- (101)-oriented α-cristobalite SiO2 with 4.9 × 10¹⁴ surface F atoms/cm², intact adsorbed Sn(NMe2)4, coverage 0.61 per nm²: r2SCAN on r2SCAN+rVV10 geometries ΔE_vac (adsorbate-covered minus adsorbate-free surface) -1.13 eV